First-principles data

compound; space group; case; method; result
Nb2MnFe; #123; -; GGA-PBEsol; magnetic moment 0.18 μB per atom
Ba2TiSnO6; #225; external pressure of 9 GPa; r²SCAN; volume per atom 12.8 Å^3/atom